With PBEsol, we obtain for BaAg2HfSe4 [#23] (remark: doubtful) an average high-frequency dielectric constant of 8.367 and a long-wavelength index of refraction (isotropic average) of 2.893.
Calculations on FeIn2 [Fmmm] (on the lattice of FeSn2) with r²SCAN yield a net spin moment of 0.00 μ_B/atom.
With WC, we obtain for Al2Se2Te [#109] a directional harmonic mean hole mass ⟨1/mh*⟩⁻¹ of 1.504 m0.
With rVV10, we obtain for TiPtSSe3 [#6] (remark: without LO-TO splitting) a maximum zone-center phonon frequency (no LO-TO splitting) of 396 cm^-1.
With LDA, we obtain for Pb2ZrNbO6 [R3m] a density of electronic states g(E) within roughly 0.2 eV on either side of the Fermi level of 0.391 states/eV per atom.
With GW (G₀W₀@r²SCAN), we obtain for BaTiF6 [R-3m] (-1.2% uniaxial strain along [11-20]) a computed lowest direct band-gap energy E_dir of 8.652 eV.
Calculations on Ti2VRh [#123] with r²SCAN yield a volume of 14.7 Å³ per atom.
With r²SCAN, we obtain for CuIrS2 [#166] a volume of 18.5 Å³ per atom.
Calculations on BeZnSi2As4 [I-42m] with PET-OMAD-S (machine-learned potential) yield a second-order elastic constant C44 of 60.57 GPa, a ν_VRH of 0.244, a polycrystalline longitudinal elastic wave velocity vl of 5.519 km s⁻¹, a vt (polycrystal) of 3.212 km s⁻¹ and a Debye temperature from elastic constants of 391.0 K.
Calculations on Pb2SnSeTe2 [#44] with r²SCAN+rVV10 (remark: doubtful) yield a me* of 0.14 m0.
Calculations on Pd4Mo [#166] (on the lattice of Ta4Mo) with PBEsol yield a computed energy gap of 0.00 eV.
With SevenNet-0 (machine-learned potential), we obtain for YV2Sn2 [I4/mmm] a volume of 21.5 Å³ per atom.
With PBEsol, we obtain for Al2S3 [Cc] an average high-frequency dielectric constant of 5.134 and a long-wavelength index of refraction (isotropic average) of 2.266.
Calculations on La2Ni2AsP [#38] with r²SCAN yield a density of electronic states g(E) within roughly 0.4 eV on either side of the Fermi level of 0.480 states/eV per atom.
Calculations on Pt3Al [#221] (-1.5% uniaxial strain along [111]) with HSE06 yield a computed energy gap of 0.00 eV.
Calculations on MgAu4Sn [#216] with PBEsol (remark: without LO-TO splitting) yield a maximum zone-center phonon frequency (no LO-TO splitting) of 223 cm^-1.
With PBEsol, we obtain for Ba2Zn3CdO6 [C2] a compression modulus of 114 GPa.
Calculations on Ga5N2As3 [#160] with PBEsol yield a heat of formation of -0.09 eV per atom.
With rVV10, we obtain for TlSnGaF6 [#143] a computed lowest direct band-gap energy E_dir of 4.111 eV.
Calculations on Ba2SrAg [#123] with HSE06 (remark: doubtful: it includes the strain energy of another functional's geometry) yield a heat of formation of -0.11 eV per atom.
Calculations on MoW3 [Immm] with HSEsol yield a density of electronic states g(E) within roughly 0.2 eV on either side of the Fermi level of 0.348 states/eV per atom and an avg. Fermi velocity vF of 8.741 10⁵ m/s.
Calculations on LaAlS2 [#6] with HSE06 yield a Γ-point frequency of the computational cell's topmost phonon branch of 408.0 cm^-1.
With HSE12s, we obtain for HfMoSi4C6 [Pmm2] a computed energy gap of 0.00 eV.
Calculations on Y2CuIn [#123] with BEEF-vdW yield a density of electronic states g(E) within roughly 0.2 eV on either side of the Fermi level of 0.899 states/eV per atom.